Calculated properties

| crystal | space group | system | functional | remark | result |
|---|---|---|---|---|---|
| sinoite (disilicon dinitride oxide) | - | silicon-site boron next to a nitrogen monovacancy (BSi–VN), charge 0, atom: O with 1 B at 1.38 Å and 1 Si at 1.65 Å, 1.4 Å from the defect | HSE06 ΔSCF on r2SCAN geometries | such values missed their lab check | O 1s BE shift vs. pristine crystal 0.29 eV |
| Al-doped rutile TiO2 with 2 Al replacing Ti and 1 O vacancy per 16 formula units | - | lowest arrangement found, stress-free, space group Fmm2, the ideal rutile cell's axes a ≤ b, single domain at 0 K and fixed strain | r2SCAN+rVV10 with PBEsol's Born charges and ε∞ | this method missed its lab check; a very soft mode makes the permittivity uncertain along one axis; functionals disagree over twofold along one direction; functionals disagree on whether it's polar; the cell is polar, so this may be a frozen ferroelectric's response; undoped rutile TiO2 comes out much too soft | average static permittivity ⟨εs⟩ 381; zero-frequency relative permittivity along a 96.8; εb(0) 96.8; static dielectric constant along c 950 |
| amorphous mixed oxide of indium, gallium and zinc in the atomic proportions 10:1:1 | - | O atom (bonded to 2 In and 1 Ga at 1.83 to 2.13 Å) (the higher in coupling of 2 such), defect-free, melt-quenched sample 1 | HSE06 on r2SCAN geometries | such values missed their lab check; a learned potential made the glass | ¹⁷O C_Q 4.93 MHz |
| monoclinic hafnium oxide | P21/c, monoclinic | hafnium-site aluminum next to the hydrogen interstitial (Al_Hf–H_i), charge +1, spin 1/2, about C1 symmetry, nucleus: O with 1 Al at 1.99 Å and 3 Hf at 2.21 to 2.61 Å, 2.47 Å from the atom with the most spin | HSE06 hybrid DFT | a lower, rearranged state exists | oxygen-17 hyperfine interaction tensor eigenvalue closest to zero -2.15 MHz; ¹⁷O HFC principal value Aii (second largest in magnitude) -2.19 MHz; principal component of A(¹⁷O) with the largest absolute value -59.8 MHz; core-polarization contribution to the ¹⁷O isotropic hyperfine coupling constant 16.2 MHz |
| Au (gold) | Fm-3m, cubic | freestanding 1.86-nm-thick (100)-oriented thin film, 9 monolayers, 300 K, transport along [001] | PBEsol + non-self-consistent spin-orbit coupling on rescaled r2SCAN geometries | not checked against measurements | ballistic-limit G/W 19.5 G₀/nm; ballistic conductance normalised to cross-sectional area 0.821 ×10¹⁵ S/m²; ballistic conductance per unit area relative to bulk 0.929; relative conductivity σ/σ_bulk (constant-τ approximation, same τ for both) 0.884 |
| diamond cubic silicon | - | calcium interstitial (Ca_i), spin magnetic moments of 0 and 1 μB in charge states +2 and +1, respectively | HISS | such values missed their lab check | 0 K emission peak width (FWHM) for capture of a CBM electron by the +2 charge state 0.05 eV; emission FWHM at 0 K for hole capture in charge state +1 0.07 eV |
| low-density non-crystalline InGaZnO4 (mass density 5.24 g/cm³) | - | O atom (bonded to 2 In, 1 Ga and 1 Zn; 3.04 Å from the defect) at interstitial H (charge -1; as a hydroxyl; nearest metals Ga at 2.5 Å, In at 2.6 Å, In at 2.9 Å, Ga at 2.9 Å and In at 3.0 Å) | HSE06 on r2SCAN geometries | such values missed their lab check; a learned potential made the glass; metals trap two of the electrons, and in HSE06 such forms are almost never as stable as charge +1; includes a lasting rearrangement of the glass | ¹⁷O C_Q -2.95 MHz |
| atomic N adsorbed on GaN(0001), with OH on three in four of the top Ga atoms and H2O on the rest | - | coverage 0.95 per nm² | r2SCAN+rVV10 | the slab has an unscreened polarization field; the surface is metastable, as it has a lower form; at best metastable, as a reacted form is lower in r2SCAN+rVV10; a bond of the surface opens | surface deformation energy 3.52 eV; interaction energy of the strained adsorbate and surface in the distortion/interaction analysis -4.59 eV; nonlocal dispersion component of E_ads -0.12 eV; change in zero-point energy upon adsorption 0.12 eV; highest harmonic ν̃ of the adsorbate 1200 cm-1 |